Calculated properties

RPBE on rescaled r²SCAN geometries gives Ar trapped at a vacancy of Ti in TiSi2 in Fddd (Ar next to 4 Ti and 10 Si, one Si atom moved from its own site to a site of Ti) (remark: not checked against measurements; the small cell strains the interstitial, raising its energy) a binding energy of interstitial Ar to the vacancy (positive if they attract, without zero-point energy) of 2.95 eV and a binding energy of interstitial Ar to the vacancy (positive if they attract, with zero-point energy from r2SCAN) of 2.95 eV.